Computed values

CsTlP$_2$S$_6$ (space group C2, #5) was studied in r2SCAN+rVV10, where its formation energy equals -0.62 eV/atom.

Within r2SCAN+rVV10, TlF (space group Cmcm, #63) is found to have a formation energy of -1.87 eV/atom. Measurements on TlF (Pbcm) find a formation enthalpy of -324.7 kJ/mol, or -1.683 eV/atom (298 K).

Te (space group Cmcm, #63) was studied in DFT-PBE, where its formation energy equals 0.11 eV/atom. In experiments on Te (amorphous), the formation enthalpy is 2.7 kcal/mol, or 0.117 eV/atom (298 K, amorphous precipitate).

K$_2$PdPb$_4$ (space group I4/mcm, #140) was studied in r2SCAN+rVV10, where its formation energy equals -0.29 eV/atom.

Within DFT-r2SCAN, BaTaWO6 (space group F-43m) is found to have a formation energy of -2.87 eV/atom.

VBO3 (space group P-1) was studied in DFT-PBE, where its formation energy equals -2.26 eV/atom.

Eu$_2$Y$_2$ON$_3$ (space group P4/mmm, #123) was studied in DFT-r2SCAN, where its formation energy equals -1.99 eV/atom.

Within r2SCAN+rVV10, Rb$_5$I$_3$BrCl (space group Imm2, #44) is found to have a formation energy of -1.86 eV/atom.

CaMgTe$_2$ (space group Pna2$_1$, #33) was studied in DFT-PBE, where its formation energy equals -1.16 eV/atom.

Mg(SO$_3$F)$_2$·H$_2$O (space group P2/c, #13) was studied in HSE06+D3, where its formation energy equals -1.74 eV/atom.

Within DFT-r2SCAN, Ba2Cu3O4Cl2 (space group I4/mmm) is found to have a formation energy of -1.78 eV/atom.

NaBiTe$_2$ (space group I4/mcm, #140) was studied in HSEsol, where its formation energy equals -0.42 eV/atom.